Simulation summary

Ag₄BiSn (F4̄3m, No. 216)
functional: PBEsol
average DOS within approximately ±0.2 eV of the Fermi level: 0.362 states/eV per atom